DFT results

Calculations on Ca₄SO₃ (Pm-3m, No. 221) with DFT (PBEsol) (remark: doubtful: the cell and its end members may not have kept one structure) yield a CaO–CaS mixing energy (Fm-3m endmembers as reference) of 247.6 meV/atom.